crystal; case; method; remark; result
PtCl2(CO) + SiH2Cl2 → Pt(SiH2Cl)Cl3(CO) (gas phase, oxidative addition); -; transition-state theory with Eckart tunneling on PBE0-D3(BJ)//ωB97X-D3(BJ); "the same calculation in ωB97M-V missed its lab check on rates; part of the path wasn't followed, so the barrier may be higher; overstated, as the saddle lies below the reactants; may be far slower at low pressure"; "log10 of the rate constant in cm³ molecule⁻¹ s⁻¹ (100 °C, high-pressure limit) -12.4; log10 of the rate constant in cm³ molecule⁻¹ s⁻¹ (200 °C, high-pressure limit) -13.0; log10 of the rate constant in cm³ molecule⁻¹ s⁻¹ (300 °C, high-pressure limit) -13.4; log10 of the rate constant in cm³ molecule⁻¹ s⁻¹ (400 °C, high-pressure limit) -13.7"
gas-phase reaction Al(CH3)3 + Si(OCH3)(OSiH3)3 → Al(OSi(OSiH3)3)(CH3)2 + C2H6; "second reactant: a molecular model of a methoxy group; surface modeled: silica"; transition-state theory with Eckart tunneling on PW6B95-D3(BJ)//ωB97X-D3(BJ); not checked against measurements; "log10 of the rate constant in cm³ molecule⁻¹ s⁻¹ (100 °C, high-pressure limit) -37.9; log10 of the rate constant in cm³ molecule⁻¹ s⁻¹ (200 °C, high-pressure limit) -33.2; log10 of the rate constant in cm³ molecule⁻¹ s⁻¹ (300 °C, high-pressure limit) -30.1; log10 of the rate constant in cm³ molecule⁻¹ s⁻¹ (400 °C, high-pressure limit) -27.9"
gas-phase ligand-exchange reaction MoO2F2 + AlH3 → MoH(O)2F + AlH2F; -; transition-state theory with Eckart tunneling on ωB97M-V//ωB97X-D3(BJ); "not checked against measurements; in ωB97M-V at 300 °C it's limited by collisions, so only an upper bound; overstated, as the saddle lies below the reactants; the pair may be trapped as a complex; a second search found a slower path, over a saddle"; "log10 of the rate constant in cm³ molecule⁻¹ s⁻¹ (100 °C, high-pressure limit) -9.4; log10 of the rate constant in cm³ molecule⁻¹ s⁻¹ (200 °C, high-pressure limit) -9.3; log10 of the rate constant in cm³ molecule⁻¹ s⁻¹ (300 °C, high-pressure limit) -9.3; log10 of the rate constant in cm³ molecule⁻¹ s⁻¹ (400 °C, high-pressure limit) -9.2"
the gas-phase reaction Al(CH3CH(CH3)O)(CH3)2 + cyclo[NHSiH2NHSiH2] → Al(cyclo[NSiH2NHSiH2])(CH3)2 + CH3CH(CH3)OH; "second reactant: a molecular model of a silazane ring of two Si; surface modeled: silicon nitride"; transition-state theory with Eckart tunneling on r²SCAN-D4//ωB97X-D3(BJ); "not checked against measurements; a structure keeps a stray imaginary mode; overstated, as the saddle lies below the reactants"; "log10 of the rate constant in cm³ molecule⁻¹ s⁻¹ (100 °C, high-pressure limit) -13.0; log10 of the rate constant in cm³ molecule⁻¹ s⁻¹ (200 °C, high-pressure limit) -12.3; log10 of the rate constant in cm³ molecule⁻¹ s⁻¹ (300 °C, high-pressure limit) -12.2; log10 of the rate constant in cm³ molecule⁻¹ s⁻¹ (400 °C, high-pressure limit) -12.6"
gas-phase ligand exchange Ir(MeCp)(cod) + AlH3 → IrH(cod) + AlH2(MeCp); cod: 1,5-cyclooctadiene; transition-state theory with Eckart tunneling on PW6B95-D3(BJ)//ωB97X-D3(BJ); "not checked against measurements; in ωB97M-V at 300 °C it's limited by the products' separation, so only an upper bound; one step's saddle wasn't found in DFT"; "log10 of the rate constant in cm³ molecule⁻¹ s⁻¹ (100 °C, high-pressure limit) -25.4; log10 of the rate constant in cm³ molecule⁻¹ s⁻¹ (200 °C, high-pressure limit) -21.3; log10 of the rate constant in cm³ molecule⁻¹ s⁻¹ (300 °C, high-pressure limit) -18.7; log10 of the rate constant in cm³ molecule⁻¹ s⁻¹ (400 °C, high-pressure limit) -16.8"
the gas-phase oxidative addition Pt(PF3)3 + HCl → PtHCl(PF3)3; -; transition-state theory with Eckart tunneling on r²SCAN-D4//ωB97X-D3(BJ); "the same calculation in ωB97M-V missed its lab check on rates; may be far slower at low pressure"; "log10 of the rate constant in cm³ molecule⁻¹ s⁻¹ (100 °C, high-pressure limit) -18.0; log10 of the rate constant in cm³ molecule⁻¹ s⁻¹ (200 °C, high-pressure limit) -17.1; log10 of the rate constant in cm³ molecule⁻¹ s⁻¹ (300 °C, high-pressure limit) -16.4; log10 of the rate constant in cm³ molecule⁻¹ s⁻¹ (400 °C, high-pressure limit) -16.0"
gas-phase reaction NbCl5 + H2O2 → Nb(OOH)Cl4 + HCl; -; transition-state theory with Eckart tunneling on ωB97M-V//ωB97X-D3(BJ); this method missed its lab check on rates; "log10 of the rate constant in cm³ molecule⁻¹ s⁻¹ (100 °C, high-pressure limit) -16.6; log10 of the rate constant in cm³ molecule⁻¹ s⁻¹ (200 °C, high-pressure limit) -16.0; log10 of the rate constant in cm³ molecule⁻¹ s⁻¹ (300 °C, high-pressure limit) -15.6; log10 of the rate constant in cm³ molecule⁻¹ s⁻¹ (400 °C, high-pressure limit) -15.3"
the gas-phase reaction MoCl5 + Si(NH2)4 → Mo(NHSi(NH2)3)Cl4 + HCl; "second reactant: a molecular model of an amino group; surface modeled: silicon nitride"; transition-state theory with Eckart tunneling on r²SCAN-D4//ωB97X-D3(BJ) (ωB97X-V for some structures); "not checked against measurements; another of the model's groups binds in the highest saddle, which may lie too low; overstated, as the saddle lies below the reactants"; "log10 of the rate constant in cm³ molecule⁻¹ s⁻¹ (100 °C, high-pressure limit) -13.3; log10 of the rate constant in cm³ molecule⁻¹ s⁻¹ (200 °C, high-pressure limit) -13.9; log10 of the rate constant in cm³ molecule⁻¹ s⁻¹ (300 °C, high-pressure limit) -14.3; log10 of the rate constant in cm³ molecule⁻¹ s⁻¹ (400 °C, high-pressure limit) -14.6"
the gas-phase insertion SiH2Cl2 + SiCl2 → SiH2ClSiCl3; -; transition-state theory with Eckart tunneling on PBE0-D3(BJ)//ωB97X-D3(BJ); "the same calculation in ωB97M-V missed its lab check on rates; may be far slower at low pressure"; "log10 of the rate constant in cm³ molecule⁻¹ s⁻¹ (100 °C, high-pressure limit) -17.9; log10 of the rate constant in cm³ molecule⁻¹ s⁻¹ (200 °C, high-pressure limit) -17.3; log10 of the rate constant in cm³ molecule⁻¹ s⁻¹ (300 °C, high-pressure limit) -16.8; log10 of the rate constant in cm³ molecule⁻¹ s⁻¹ (400 °C, high-pressure limit) -16.4"
gas-phase reaction MoCl4 + N2H4 → Mo(NH2NH)Cl3 + HCl; -; transition-state theory with Eckart tunneling on ωB97M-V//ωB97X-D3(BJ); "this method missed its lab check on rates; overstated, as the saddle lies below the reactants"; "log10 of the rate constant in cm³ molecule⁻¹ s⁻¹ (100 °C, high-pressure limit) -11.0; log10 of the rate constant in cm³ molecule⁻¹ s⁻¹ (200 °C, high-pressure limit) -11.6; log10 of the rate constant in cm³ molecule⁻¹ s⁻¹ (300 °C, high-pressure limit) -12.0; log10 of the rate constant in cm³ molecule⁻¹ s⁻¹ (400 °C, high-pressure limit) -12.2"
gas-phase reaction CoCp(CO)2 + Si(NH2)4 → Co(NH2)(CO)2 + Si(NH2)3(cyclo[CHCHCHCHCH]); "second reactant: a molecular model of an amino group; surface modeled: silicon nitride"; transition-state theory with Eckart tunneling on ωB97M-V//ωB97X-D3(BJ); "not checked against measurements; another of the model's groups binds in the highest saddle, which may lie too low; needs a change of spin, so may be far slower"; "log10 of the rate constant in cm³ molecule⁻¹ s⁻¹ (100 °C, triplet path, high-pressure limit) -36.0; log10 of the rate constant in cm³ molecule⁻¹ s⁻¹ (200 °C, triplet path, high-pressure limit) -31.3; log10 of the rate constant in cm³ molecule⁻¹ s⁻¹ (300 °C, triplet path, high-pressure limit) -28.5; log10 of the rate constant in cm³ molecule⁻¹ s⁻¹ (400 °C, triplet path, high-pressure limit) -26.5"
gas-phase formation of Ti(SiH3)(CH3)Cl2 and HCl from Ti(CH3)Cl3 and SiH4 by silylation; -; transition-state theory with Eckart tunneling on CCSD(T)//ωB97X-D3(BJ); "not checked against measurements; its basis overbinds saddles with such heavy atoms, so the barrier is probably too low"; "log10 of the rate constant in cm³ molecule⁻¹ s⁻¹ (100 °C, high-pressure limit) -40.4; log10 of the rate constant in cm³ molecule⁻¹ s⁻¹ (200 °C, high-pressure limit) -34.6; log10 of the rate constant in cm³ molecule⁻¹ s⁻¹ (300 °C, high-pressure limit) -30.8; log10 of the rate constant in cm³ molecule⁻¹ s⁻¹ (400 °C, high-pressure limit) -28.0"